Calculated properties

HISS run on HISr (#129), atomically thin sheet, 2 layers thick finished: theoretical smallest direct gap = 5.190 eV
DFT (LDA) run on BiNaRbTl(112̄0) (#160), 7.9 Å thick layer finished: theoretical smallest direct gap = 0.367 eV
hybrid DFT (HSE06) run on In₄N₅Sc, (100)-oriented film, parent-cubic {310} orientation, with a thickness of about 7 Å finished: theoretical smallest direct gap = 1.192 eV
HSEsol run on Zr3S3Se2Te (Cm), sheet, 2 layers finished: theoretical smallest direct gap = 0.681 eV